crystal; space group; functional; result
Sc3Pd2Sn4; P-6; AM05; density of states within about 0.2 eV of the Fermi energy 0.744 states/eV per atom
La-Cu compound La₃Cu; No. 123; GGA-PBEsol; "density of states within about 0.2 eV of the Fermi energy 1.282 states/eV per atom; ⟨v_F⟩ 3.245 10⁵ m/s; energy difference ΔE with respect to the Pnma phase -0.38 meV per atom"